Simulation summary

Formula; Symmetry; Method; Remark; Enthalpy of formation [eV atom⁻¹]; expt.
PtBr₂ClI; #12; DFT-LDA; doubtful: it includes the strain energy of another functional's geometry; -0.58; -
In₂Al₄P₅Bi; #156; PET-OMAD-S (machine-learned potential); -; -0.29; -
Al₆N₂PAs₃; #156; HSE06 hybrid DFT; doubtful: it includes the strain energy of another functional's geometry; -0.57; -
Ga₂AsBi; #122; optB88-vdW; doubtful: it includes the strain energy of another functional's geometry; -0.12; -
Mn-Re-Ir compound MnReIr₁₀; #12; r2SCAN meta-GGA; -; -0.14; -
HgS; P42/mnm; PBEsol+D3; -; -0.29; HgS (P3121): formation enthalpy = -58.2 kJ/mol (298 K, red form)
LaAgSe₂ (lanthanum silver selenide); #10; r2SCAN meta-GGA; -; -1.49; -
CaFeMnP₂ (calcium iron manganese phosphide); #119; r2SCAN meta-GGA; -; -0.70; -
Ti-Hf-Nb-In compound Ti₆HfNb₂In₃; #65; r2SCAN meta-GGA; -; -0.17; -
Au-Cu-In compound AuCu₄In; #156; DFT (PBEsol); -; 0.17; -
φ-AgIn2; I4/mcm; r2SCAN+SOC; -; -0.05; -
SrBa₂TeO₆; #148; DFT (PBEsol); -; -2.46; -
Ta-Ru compound TaRu₅; #189; PET-OMAD-S (machine-learned potential); -; -0.09; -
Pd2NiSn; P4/mmm; MACE-MPA-0 (machine-learned potential); -; -0.36; -
AuGaTe₂ (gold gallium telluride); #1; HSE06 hybrid DFT; doubtful: it relaxed to a cell whose proportions differ from the given one's by over 8%; -0.27; -
YHfB₄ (yttrium hafnium boride); #191; DFT (PBEsol); -; -0.87; -
MoGeSi; #107; BEEF-vdW; -; -0.25; -
AgHf₄N₂S; #187; BEEF-vdW; -; -1.15; -
AlCa₂SbO₆; #12; r2SCAN meta-GGA; -; -2.79; -
Ga₄InPAs₄; #8; optPBE-vdW; doubtful: it includes the strain energy of another functional's geometry; -0.31; -
ordered Ta₀.₂Nb₀.₈N; #187; DFT-LDA; -; -1.58; -
Ga₂In₂NAs₃; #8; SG4; -; -0.10; -
Ga3BP3Sb; P3m1; DFT-LDA; doubtful: it includes the strain energy of another functional's geometry; -0.01; -
SnCSi; Imm2; AM05; doubtful: it includes the strain energy of another functional's geometry; 0.60; -
alpha-bismuth telluride; -; rVV10; -; -0.23; formation enthalpy = -18.75 kcal/mol (298 K, thermochemical measurement)
Sc₂InYN₄ (scandium indium yttrium nitride); #65; r2SCAN+SOC; doubtful: it includes the strain energy of another functional's geometry; -1.50; -
DyRh₂PtB (dysprosium rhodium platinum boride); #123; r2SCAN meta-GGA; -; -0.88; -
Sn₂Pb₂In₄K₃Rb; #107; DFT-LDA; doubtful: it includes the strain energy of another functional's geometry; -0.24; -
CdY₃N (cadmium yttrium nitride); #221; r2SCAN meta-GGA; -; -1.02; -
Rb₂MgHgF₆ (rubidium magnesium mercury fluoride); #225; PET-MAD-S 1.6 (machine-learned potential); -; -2.89; -
Ca₅As₅P₃; #8; DFT (PBEsol); -; -0.88; -
LaAg3Si; I4mm; HSE06 hybrid DFT; -; -0.28; -